At the HISS level, hexagonal WSi2 shows a calculated band gap of 0.51 eV. Measurements on WSi2 (hexagonal, P6222) find a band gap of 0.4 eV (film, resistivity vs temperature).

According to hybrid DFT (HSE06), Nb3Ge2Sn [P3m1] has a calculated band gap of 0.00 eV.

According to hybrid DFT (HSE06), Ag2LaPtGa [I4mm] (same cell size and shape as Mg2LaPtGa) has a calculated band gap of 0.00 eV.

According to M06-SX, 1T-PtS2 (external pressure of 3 GPa) has a calculated band gap of 0.76 eV. Experimentally, PtS2 (P-3m1) at ambient pressure has a band gap of 0.95 eV.

At the hybrid DFT (HSE06) level, Na2PtSe2 [Cmc21] (+1.2% uniaxial strain parallel to [010]) shows a calculated band gap of 1.85 eV.

At the HSE06+D3(BJ) level, Sb4S4I3Cl [Cm] (on the lattice of Sb4Se4I3Cl) shows a calculated band gap of 1.65 eV.

According to HSE06+D3(BJ), Hf3SnSe6Te2 [P2/m] has a calculated band gap of 0.00 eV.

According to hybrid DFT (HSE06), HfZr2C2 [C2/m] has a calculated band gap of 0.00 eV.

At the hybrid DFT (HSE06) level, AlB3P2Sb2 [Cmm2] (remark: doubtful) shows a calculated band gap of 0.36 eV.

At the hybrid DFT (HSE06) level, ZrMgSi [P-6m2] shows a calculated band gap of 0.00 eV.

At the WC level, SnGeSi4 [P3m1] (external pressure of 4 GPa) shows a calculated band gap of 0.00 eV.

According to hybrid DFT (HSE06), SrAl5 [F-43m] has a calculated band gap of 0.00 eV.

At the hybrid DFT (HSE06) level, NbZn6Sn [P4/mmm] shows a calculated band gap of 0.00 eV.

According to hybrid DFT (HSE06), MgAl2Te4 [P-42m] has a calculated band gap of 2.30 eV.

According to MN15, InGa3Te3S [P3m1] (+2% biaxial strain in the (0001) plane, other dimensions held) has a calculated band gap of 2.10 eV.

At the DFT (r2SCAN) level, Y2AuIn [P4/mmm] shows a calculated band gap of 0.00 eV.